Calculated properties

KTlPb2Cl6 [R3], +1% (10-10) biaxial strain / DFT (r2SCAN) / total (electronic + ionic) dielectric constant 18
TiMoCAs [P-6m2] / hybrid DFT (HSE06) / mean atomic volume 13 Å^3/atom
Hf3ZrTa4N4 [I4mm] / DFT (r2SCAN) / mean atomic volume 14 Å^3/atom
Si4GeSn3 [Pmm2] / MACE-MPA-0 (machine-learned potential) / bulk modulus B_0 62 GPa